crystal, space group, case, theory, remark, total energy with respect to the Pm configuration with 38% unlike-atom pairs [meV/atom]
GaAl3N4, Pm, "Pm ordered phase, 42% dissimilar pairs", r2SCAN+rVV10, doubtful: it includes the strain energy of another functional's geometry, 0.037